Computed values

Formula; Space group; System; Theory; Result
Tl2InBiBr6; R3; -; r2SCAN meta-GGA; "a-axis length 8.124 Å; lattice parameter c 20.63 Å"
tetragonal Mg5SSe4; I-4; -; DFT-LDA; cell volume per atom 25.3 Å³ per atom
tetragonal LaIrSbO; P4/nmm; (1 0 0) surface, slab thickness = 8.4 Å; HSE06 hybrid DFT; density of states within about 0.2 eV of the Fermi energy 0.175 states/eV per atom
orthorhombic Sc6PtCu5; Cmmm; neutral interstitial hydrogen atom (H_i), 36-site supercell; HSE03; density of states within about 0.4 eV of the Fermi energy 0.539 states/eV per atom
monoclinic Na6CdGe2; C2/m; (0 1 0) surface, slab thickness = 10.4 Å; HSE12s; density of states within about 0.2 eV of the Fermi energy 0.201 states/eV per atom
tetragonal Sr2Pt4Ga3Sb; P-4m2; neutral antimony-on-gallium antisite (Sb_Ga) (5-fold site), 30-atom supercell, elemental reference states; DFT (PBEsol); E_f 0.24 eV
two-layer pseudowollastonite (CaSiO3); -; selenium substituting for silicon (Se_Si) (site 1 of 2), substituted fraction x = 1/6; HSE06 hybrid DFT; "calculated widest band gap in the vicinity of the Fermi level 3.994 eV; calculated E_LUMO − E_HOMO 3.994 eV"
tetragonal MgC2; P42/mnm; sulfur substituting for magnesium (S_Mg), substituted fraction x = 1/16; GW (G0W0@r2SCAN); "calculated widest band gap in the vicinity of the Fermi level 3.329 eV; calculated E_LUMO − E_HOMO 3.329 eV"
orthorhombic LaYIrGa; Amm2; (0 1 0) surface, slab thickness = 8.3 Å; r2SCAN meta-GGA; surface energy 0.96 J m-2
NbWPd2Si2; P21/m; (010) surface, 3.7 Å film; HSE06 hybrid DFT; calculated bandgap 0.00 eV
Hf4TiW; Amm2; -; r2SCAN meta-GGA; "density of states within about 0.4 eV of the Fermi energy 1.154 states/eV per atom; Ti5W–Hf5W mixing energy (Cmmm endmembers as reference) 32.51 meV/atom"
tetragonal Ti2GeO6; P42/mnm; (0 0 1) surface, slab thickness = 17.6 Å; LDA+U; valence band maximum below the vacuum level 5.82 eV
orthorhombic HfZr5In6; Immm; (0 0 1) surface, slab thickness = 19.8 Å; HISS; density of states within about 0.2 eV of the Fermi energy 0.514 states/eV per atom
tetragonal AgCu2PS4; I-42m; cadmium substituting for copper (Cd_Cu), substituted fraction x = 1/8; r2SCAN meta-GGA; substitution energy E_sub 1.13 eV
monoclinic Pd7Cu3; C2/m; neutral vacant palladium site (Vac_Pd) (site 1 of 4), 30-site supercell, μ_Pd at the Pd-rich limit; r2SCAN+D3(BJ); E_f 1.45 eV
wurtzite InP; P63mc; manganese substituting for indium (Mn_In), substituted fraction x = 1/18; vdW-DF2; "net spin magnetisation per cell 4 μB; maximum local spin moment 3.811 μB"